crystal & symmetry & system & functional & result \\
\hline
SrPt$_{2}$Zn$_{3}$ & P6/mmm & - & r2SCAN & E$_{form}$ -0.7 eV per atom \\
K$_{2}$Lu$_{3}$Zn$_{5}$Ge$_{5}$ & P3m1 & - & r2SCAN & density 6.44 g/cc; energy above the lowest-energy combination of other phases 23 meV per atom; energy of cohesion 3.23 eV per atom; density of states at the Fermi level 0.33 per eV per atom \\
CuSe2Cl & P21/c & - & r²SCAN+D4 & electron DOS mass 1.02 m0; closest approach in energy of the next band to the lowest conduction band in the vicinity of the CBM 0.20 eV; minimum directional electron effective mass 0.68 m0; m*$_{e}$ along the heaviest axis 2.15 m0; vertical energy gap from the conduction band edge to the next band up 0.46 eV; valence-band DOS effective mass 3.36 m0 \\
Na2CN & R3m & - & r²SCAN+rVV10 & V/N 22 Å³/atom \\
NaAuSe & Cmcm & - & HSE06 & calculated electronic band gap 2.5 eV \\
PbIn$_{2}$S$_{4}$ & Pnma & temperature: 300 & Boltzmann equation in PBEsol & PBEsol-BTE average phonon linewidth normalized by frequency at 300 K 10.5 % \\
NaAgBr$_{2}$ & P4/mmm & - & HSE06 & calculated direct band gap 3.94 eV \\
Li$_{2}$TlYO$_{4}$ & I$\bar{4}$m2 & - & r2SCAN & magnetic moment 0.0 μB per atom \\
LiCaTl & Pnma & - & r2SCAN & magnetic moment 0.0 μB per atom \\
Y2NiTe6 & Amm2 & wavelength: 633, thickness: 10 & PBEsol & minimum ħω_p over polarizations 0.70 eV; spectral reflectance at 633 nm 53 %; localised surface plasmon Q factor (−ε$_{1}$/ε$_{2}$) for 633 nm light 0.00; CIE L* 78; CIELAB red–green component -1; CIELAB yellow-blue coordinate b* 6 \\
SrBi$_{2}$O(BO$_{3}$)$_{2}$ & P6$_{3}$ & - & r2SCAN & E$_{form}$ -2.2 eV per atom \\
HfGe2O6 & R3 & - & r²SCAN+rVV10 & magnetic moment 0.0 μB per atom \\
B$_{2}$SO$_{6}$ & C2 & - & r2SCAN & electronic part of the relative permittivity (ε$_{el}$) 2.88 \\
HfTi$_{2}$S$_{6}$ & R$\bar{3}$ & - & r²SCAN, of the electrons alone, at long wavelengths & n 3.341; birefringence 1.404 \\
antifluorite Rb2O & Fm-3m & - & the Bethe-Salpeter equation (on r²SCAN's bands) & BSE binding energy of the lowest singlet exciton 0.620 eV; energy of the first non-dark singlet exciton relative to the lowest singlet 0.000 meV \\
Ti$_{2}$Nb$_{3}$S$_{2}$ & I4/mmm & - & r2SCAN & E$_{form}$ -0.9 eV per atom \\
beta-lutetium borate & - & temperature: 300 & r2SCAN & κ$_{L}$ along the highest-κ direction at 300 K (r2SCAN, BTE) 9.42 W/m·K; r2SCAN-BTE orientationally averaged lattice thermal conductivity at 300 K in the isotopically pure limit 8.97 W/m·K; r2SCAN BTE 4ph share of heat-carrying phonon scattering at T = 300 K 5 %; cutoff MFP giving half of the total lattice thermal conductivity at 300 K by the BTE with the r2SCAN meta-GGA 51.3 nm \\
Ca$_{2}$VN$_{3}$ & P$\bar{1}$ & - & r²SCAN+rVV10 & pressure coefficient of the mean refractive index 7.82 10⁻³ per GPa; stress-optical constant C$_{max}$ 19.65 per TPa; largest longitudinal-mode acousto-optic figure of merit 11.29 10⁻¹⁵ s³/kg; maximum Brillouin figure of merit n⁷p²/(ρv) 881 10⁻⁹ m² s/kg \\
CrSb$_{2}$S$_{4}$Br & C2/m & - & r²SCAN+rVV10, averaged at 300 K & average effective mass of holes 0.85 m0 \\
Cu$_{3}$Te$_{2}$Se & Pmmn & - & r²SCAN+rVV10 & ω$_{p}$,mid/ω$_{p}$,max (principal values) 0.72 \\
InGa$_{2}$Se$_{3}$ & C2/m & - & r²SCAN+rVV10 with independent particles and HSE06's gap & ε$_{∞}$ (IPA) 7.35; polarization anisotropy of the absorption onset 1.30 eV; maximum theoretical power conversion efficiency (PCE) of a solar absorber layer 500 nm thick 25.1 %; absorption coefficient at 589 nm 1.77 per μm \\
Sr$_{2}$CdZnO$_{4}$ & P2$_{1}$/m & - & a calculation of effective masses (r²SCAN on HSE06's structure, without spin-orbit coupling) & average effective mass of holes 2.22 m0; electron DOS mass 0.35 m0; minimum directional electron effective mass 0.33 m0; m*$_{e}$ along the heaviest axis 0.41 m0; vertical energy gap from the conduction band edge to the next band up 1.78 eV; valence-band DOS effective mass 5.56 m0 \\
Zr$_{2}$AsTe & P6$_{3}$/mmc & - & r2SCAN & density 7.03 g/cc; energy above the lowest-energy combination of other phases -7 meV per atom; energy of cohesion 5.32 eV per atom; density of states at the Fermi level 0.42 per eV per atom \\
Pd$_{5}$Bi & P$\bar{6}$2m & - & r2SCAN & E$_{form}$ -0.2 eV per atom \\